Calculated properties

At the r²SCAN+rVV10 level, BaCaGeS4 (P2_1/m, #11) shows a V/N of 25.1 Å^3/atom.